First-principles data

the reaction HCl* → Cl* + H* on Ir(111) was studied in RPBE//rev-vdW-DF2 (remark: not checked against measurements), where its reaction energy (each species adsorbed separately) equals -0.96 eV. The reaction O-H* + MoCl5 → O-MoCl4* + HCl at a full inhibitor layer of trimethoxy(propyl)silane (bound by Si(nPr)(OMe)3 + H* → SiC5H13O2* + CH4O; 2.0 per nm²) on OH-terminated amorphous TiO2 (4.1 OH nm⁻²) (1.46 nm² surface unit cell) was studied in HSE06-D3(BJ)//r2SCAN+rVV10 (remark: not checked against measurements; one patch of a glass that a learned potential made; the separated products may be too high), where its reaction energy (from the separated reactants to the separated products) equals -0.10 eV. Al(CH3)2_ads + MoO2Cl2_ads → Al(CH3)2Cl_ads + MoO2Cl_ads over Mo(321) was studied in RPBE//rev-vdW-DF2 (remark: this method puts whole depositions too far uphill), where its reaction energy (each species adsorbed separately) equals 0.22 eV. Within r2SCAN+rVV10//rev-vdW-DF2, O2* dissociation to 2 O* on W(110) (remark: not checked against measurements) is found to have a reaction energy (each species adsorbed separately) of -7.58 eV. Within RPBE//rev-vdW-DF2, RuCl(CO)(ads) → RuCl(ads) + CO(ads) on RuAl(100) with Al termination (remark: this method puts whole depositions too far uphill) is found to have a reaction energy (each species adsorbed separately) of 1.01 eV. Within RPBE//rev-vdW-DF2, the reaction Ru(C2H5)Cp(CO)2* → Ru(C2H5)Cp(CO)* + CO* on Ru(10-11) (remark: this method puts whole depositions too far uphill; a bond is so stretched that an adsorbate may be little more than its pieces) is found to have a reaction energy (each species adsorbed separately) of -1.44 eV. the reaction iPr-amd* → CH3CH(CH3)NCCH3* + CH3CH(CH3)N* on Si-terminated CoSi2(111) (iPr-amd: N,N'-diisopropylacetamidinate) was studied in rev-vdW-DF2 (remark: not checked against measurements), where its reaction energy (each species adsorbed separately) equals -0.03 eV. Within RPBE//rev-vdW-DF2, CH2CH2OH(a) → CH2CHOH(a) + H(a) on the Cu(111) facet (remark: not checked against measurements) is found to have a reaction energy (each species adsorbed separately) of 0.06 eV. The etch step (*O)(*Si)(*SiF)SiF + F(g) → (*Si)(*SiF)SiF2 + *O• (F• breaking the Si-O back bond, from the Si side; O inserted in one of its back bonds) on Si(100)-(2×1) surface with every surface dimer terminated by one F per atom (surface unit cell of 1.18 nm²) was studied in HSE06-D3(BJ)//r2SCAN+rVV10 (remark: not checked against measurements; other bonds change too), where its reaction energy (from the separated reactants to the product) equals -2.64 eV and its reaction energy (from the separated reactants to the product, at the best site found) equals -2.62 eV. The reaction Si-N + HF → Si-F + H-N of one molecule with one Si-N bond in hydrogenated amorphous silicon carbonitride (SiCN:H) with 21% H (modelled as Si46N32C26H28) (at one 1.77 Å bond picked for a low transition state, with the attacked Si bonded to 1 H and 3 N, and the leaving N to 3 Si at angles of 113° and 116° to the bond) was studied in PBE0-D3(BJ) on r2SCAN+rVV10 geometries (remark: the same calculation in r2SCAN+rVV10 missed its lab check on reaction energies; the glass is a bond-switching model; this glass's gap and easiest reactions may be those of defects), where its reaction energy (from the free gas and the empty glass, negative if favourable) equals -1.30 eV. Within optB88-vdW//r2SCAN+rVV10, the reaction O-H* + HfCp2Cl2 → O-Hf(C5H5)2Cl* + HCl (HfCp2Cl2 = dichlorobis(cyclopentadienyl)hafnium) on Cu2O(100) with 5.6 bridging OH per nm² (a model of copper's native oxide) (1.43 nm² cell) (remark: not checked against measurements) is found to have a reaction energy (from the separated reactants to the adsorbed products) of -0.70 eV, a reaction energy (from the separated reactants to the separated products) of -0.38 eV, a reaction energy (from the separated reactants to the separated products, with the surface annealed) of -0.56 eV and a desorption energy of the gaseous product of 0.32 eV. Within optB88-vdW//rev-vdW-DF2, the reaction MoF5* + SiCl3* → MoF4* + SiCl3F* on Si-terminated Mo3Si(110) (remark: this method puts whole depositions too far uphill; a bond is so stretched that an adsorbate may be little more than its pieces) is found to have a reaction energy (each species adsorbed separately) of 0.10 eV. Within optB88-vdW//rev-vdW-DF2, the reaction RhI3* → RhI2* + I* on Al/Rh-terminated RhAl(110) (remark: this method puts whole depositions too far uphill) is found to have a reaction energy (each species adsorbed separately) of -0.22 eV. the formation of Co(acac)* and acac* from Co(acac)2* on Co(0001) (acac: acetylacetonate) was studied in r2SCAN+rVV10//rev-vdW-DF2 (remark: this method puts whole depositions too far uphill; its magnetic state may differ from rev-vdW-DF2's; may be bound too weakly, as this method favours another spin), where its reaction energy (each species adsorbed separately) equals -0.04 eV. The reaction SiH2* → SiH* + H* (decomposition of an adsorbed fragment; the group's H moves to a surface Si atom that is two bonds from its site) bridging the two atoms of one dimer (Si and Si) on otherwise clean (2×1)-Si(001) with a lone P atom right below the active site (surface cell area 2.36 nm²) was studied in rev-vdW-DF2//r2SCAN+rVV10 (remark: not checked against measurements), where its reaction energy equals -0.20 eV. cleavage of chlorine from surface-bound Si2Cl6, with SiCl2SiCl3 and Cl both staying adsorbed, on NiSi2(111) terminated by silicon was studied in r2SCAN+rVV10//rev-vdW-DF2 (remark: not checked against measurements), where its reaction energy (each species adsorbed separately) equals -1.15 eV. cleavage of iodine from surface-bound AlHI, with AlH and I both staying adsorbed, on Al3Ta(110) terminated by aluminum was studied in RPBE//rev-vdW-DF2 (remark: this method puts whole depositions too far uphill), where its reaction energy (each species adsorbed separately) equals 0.36 eV. the reaction Al(CH3CH(CH2)CH3)2(CH2CHCH2)* → Al(CH3CH(CH2)CH3)(CH2CHCH2)* + CH3CH(CH2)CH3* on Al/Co-terminated CoAl(110) was studied in RPBE//rev-vdW-DF2 (remark: this method puts whole depositions too far uphill; a bond is so stretched that an adsorbate may be little more than its pieces; the program warned about an electronic state), where its reaction energy (each species adsorbed separately) equals -0.51 eV. the reaction Al(CH3CH(CH2)CH3)I2* → AlI2* + CH3CH(CH2)CH3* on Al/Sc-terminated Al3Sc(111) was studied in rev-vdW-DF2 (remark: this method puts whole depositions too far uphill), where its reaction energy (each species adsorbed separately) equals 0.51 eV. Within r2SCAN+rVV10//rev-vdW-DF2, the reaction CH3CNC* → CH3C* + CN* on Ni-terminated δ-Ni2Si(100) (axes b < a < c) (remark: not checked against measurements) is found to have a reaction energy (each species adsorbed separately) of -0.53 eV. the reaction Hf(NH)I4* → Hf(NH)I3* + I* on Hf/N-terminated HfN(100) was studied in r2SCAN+rVV10//rev-vdW-DF2 (remark: this method puts whole depositions too far uphill; the program warned about an electronic state), where its reaction energy (each species adsorbed separately) equals -1.05 eV. Within RPBE//rev-vdW-DF2, dissociation of adsorbed N2 into 2 adsorbed N atoms on Co/Si-terminated CoSi(100) (remark: not checked against measurements) is found to have a reaction energy (each species adsorbed separately) of 1.34 eV. Within r2SCAN+rVV10//rev-vdW-DF2, the elementary step SiCl3I* → SiCl2I* + Cl* over the silicon-terminated (021) facet of C49-phase TiSi2 (axis convention a < c < b) (remark: not checked against measurements; the surface itself rearranges; a bond is so stretched that an adsorbate may be little more than its pieces) is found to have a reaction energy (each species adsorbed separately) of -1.41 eV. HN(CH3)2(a) → CH3NHCH2(a) + H(a) on the Rh(111) facet was studied in rev-vdW-DF2 (remark: not checked against measurements), where its reaction energy (each species adsorbed separately) equals -0.16 eV.